HSE06 predicts that the complex formed by an oxygen vacancy defect and nitrogen on the oxygen site in rutile GeO₂ (charge +2, spin 1/2, about C2v symmetry, nucleus: Ge with 4 O at 1.76 to 1.88 Å and 1 N at 1.86 Å, 1.86 Å from the atom with the most spin, mean of 2 alike) has a ⁷³Ge NQCC (eQV_zz/h) of 44.4 MHz, an EFG asymmetry (Vxx − Vyy)/Vzz of 0.44, an atomic spin population (Voronoi partitioning) of -0.011 electrons, a s contribution to the site's PAW-sphere spin magnetisation of -0.007 electrons, a l = 1 component of the spin population in the atom's PAW sphere of -0.012 electrons and a d-orbital spin population in the atom's PAW sphere of 0.002 electrons.
HSE06 gives As on Si's site next to Ge on Si's site in alpha-quartz SiO2 (space group P3221) (charge 0, spin 1/2, about C1 symmetry, nucleus: Ge with 4 O at 1.71 to 1.75 Å, part of the defect, 3.0 Å from the atom with the most spin) (remark: this charge is never the stable one) a ⁷³Ge NQCC (eQV_zz/h) of -11.6 MHz, an EFG asymmetry (Vxx − Vyy)/Vzz of 0.72, an atomic spin population (Voronoi partitioning) of -0.003 electrons, a s contribution to the site's PAW-sphere spin magnetisation of -0.003 electrons and a l = 1 component of the spin population in the atom's PAW sphere of -0.005 electrons.